First-principles data

Within PBE, TiSi (Cmmm, orthorhombic) is found to have a lowest ω$_{opt}$(Γ) (< 0 if imaginary) of 117.2 cm^-1.

CdBe$_4$S$_4$Te (R3m, rhombohedral) was studied in PET-OMat-S (machine-learned potential), where its lowest ω$_{opt}$(Γ) (< 0 if imaginary) equals 29.06 cm^-1.

A free-standing 2D crystal of NbSe$_2$ (-0.75% biaxial strain in its plane) was studied in LDA, where its lowest ω$_{opt}$(Γ) (< 0 if imaginary) equals 129.4 cm^-1.

WP (P$\bar{6}$m2, hexagonal) (-1.5% biaxial strain in the (0001) plane) was studied in PBE, where its lowest ω$_{opt}$(Γ) (< 0 if imaginary) equals 401.9 cm^-1.

zinc blende FeN (+0.5% biaxial strain in the (001) plane) was studied in PBE, where its lowest ω$_{opt}$(Γ) (< 0 if imaginary) equals 627.4 cm^-1.

Within PBEsol, MnTa$_2$W$_2$Cr (C2/m, monoclinic) is found to have a lowest ω$_{opt}$(Γ) (< 0 if imaginary) of 102.7 cm^-1.

Within EAM (force field), FeCoPdNi (Pmm2) is found to have a lowest ω$_{opt}$(Γ) (< 0 if imaginary) of 87.51 cm^-1.

TaAs$_2$ (C2/m, monoclinic) was studied in PBEsol, where its lowest ω$_{opt}$(Γ) (< 0 if imaginary) equals 123.4 cm^-1.

K$_4$Cl$_3$Br (R$\bar{3}$m, rhombohedral) (+2% biaxial strain in the (0001) plane) was studied in PBEsol, where its lowest ω$_{opt}$(Γ) (< 0 if imaginary) equals 50.20 cm^-1 and its ⟨ε$_∞$⟩ equals 2.429.

Al$_3$AsSb$_2$ (Imm2, orthorhombic) (-2% biaxial strain in the (001) plane) was studied in PBE, where its lowest ω$_{opt}$(Γ) (< 0 if imaginary) equals 62.88 cm^-1.

CaCdF$_4$ (P4/mmm, tetragonal) (+1.6% biaxial strain in the (100) plane) was studied in PBE (remark: doubtful), where its lowest ω$_{opt}$(Γ) (< 0 if imaginary) equals 40.69 cm^-1.

ZnO (+2.4% uniaxial strain along [0001], other dimensions held) was studied in Tersoff (force field), where its lowest ω$_{opt}$(Γ) (< 0 if imaginary) equals 60.69 cm^-1.

A free-standing 2D crystal of Ga$_2$SeS was studied in LDA, where its lowest ω$_{opt}$(Γ) (< 0 if imaginary) equals 60.98 cm^-1.

Cd4Ni2Se3Te3 (Pm) was studied in SevenNet-l3i5 (machine-learned potential), where its lowest ω$_{opt}$(Γ) (< 0 if imaginary) equals 11.10 cm^-1.

α-LiAlO$_2$ (R$\bar{3}$m, rhombohedral) (+2.4% biaxial strain in the (0001) plane, other dimensions held) was studied in PBE, where its lowest ω$_{opt}$(Γ) (< 0 if imaginary) equals 200.1 cm^-1 and its ⟨ε$_∞$⟩ equals 3.146.

BeCd$_4$Zn$_3$S$_8$ (Pm, monoclinic) was studied in MACE-MPA-0+D3(BJ) (machine-learned potential), where its lowest ω$_{opt}$(Γ) (< 0 if imaginary) equals 34.05 cm^-1.

MgZnMo2O8 (P2) was studied in PET-OMat-S (machine-learned potential), where its lowest ω$_{opt}$(Γ) (< 0 if imaginary) equals 97.50 cm^-1.

GeSi$_5$ (P3m1, trigonal) (at 2 GPa) was studied in GFN1-xTB (tight binding), where its lowest ω$_{opt}$(Γ) (< 0 if imaginary) equals 50.45 cm^-1.

A sheet of BSb was studied in PBEsol, where its lowest ω$_{opt}$(Γ) (< 0 if imaginary) equals 100.5 cm^-1.

Within PBEsol, BeSeO$_4$ (I$\bar{4}$, tetragonal) is found to have a lowest ω$_{opt}$(Γ) (< 0 if imaginary) of 166.9 cm^-1, a ⟨ε$_∞$⟩ of 2.793, a zero-frequency electronic refractive index (directional average) of 1.671 and a Δn (n$_e$ − n$_o$) of 0.028. When BeSeO4 (phase not stated) is measured, the refractive index is 1.542 (at 589 nm, only one index listed).

Within PBEsol, Ge7Si (Pmm2) (+3% biaxial strain in the (100) plane) is found to have a lowest ω$_{opt}$(Γ) (< 0 if imaginary) of 73.22 cm^-1.

Sn3Ge3N8 (Imm2) was studied in PET-OMat-S+D3(BJ) (machine-learned potential), where its lowest ω$_{opt}$(Γ) (< 0 if imaginary) equals 108.3 cm^-1.

InAl$_3$O$_6$ (Cm, monoclinic) was studied in SevenNet-l3i5+D3(BJ) (machine-learned potential), where its lowest ω$_{opt}$(Γ) (< 0 if imaginary) equals 119.2 cm^-1.

L21 Rh$_2$CuSn (+1.2% biaxial strain in the (001) plane) was studied in MACE-MPA-0 (machine-learned potential), where its lowest ω$_{opt}$(Γ) (< 0 if imaginary) equals 153.0 cm^-1.